* addition WOF4(g) + SiH2Cl2(g) → W(SiH2ClO)ClF4(g): ωB97X-D3(BJ) molar reaction entropy ΔrS at T = 298 K and p = 1 bar -154.2 J/(mol K), zero-point energy correction to the reaction enthalpy 4.2 kJ mol⁻¹
* gas-phase reaction Al(CH3CH(CH3)O)(CH3)2 + cyclo[OSiH2OSiH2OSiH2] → Al(OSiH2OSiH2OSiH2OCH(CH3)2)(CH3)2, second reactant: a molecular model of a siloxane ring of three Si; surface modeled: silica: ωB97X-D3(BJ) (remark: the new group bends back onto the metal, which a surface may not allow; the bond is only partly broken in the product) molar reaction entropy ΔrS at T = 298 K and p = 1 bar -207.7 J/(mol K), zero-point energy correction to the reaction enthalpy 9.7 kJ mol⁻¹